Calculated properties

## Sb4N3F3 (space group C2/m), at 6 GPa
DFT (LDA) results
V/N: 13.9 A^3/atom

## ordered Sn₀.₂₅Ge₀.₅Si₀.₂₅O₂ (space group Pmmm, orthorhombic)
mBJ results
orientationally averaged effective hole mass (harmonic average): 1.752 m₀

## ordered In₀.₅Ga₀.₅AlO₃ (space group R3, rhombohedral), (0001) in-plane biaxial strain of -1%
DFT (LDA) results
calculated Eg^dir: 3.098 eV

## Co2NiNb2O8 (space group C2/c)
PBE+U results
calculated k-mesh bandgap (can be wider than the actual bandgap, values under 0.1 eV given as 0): 2.16 eV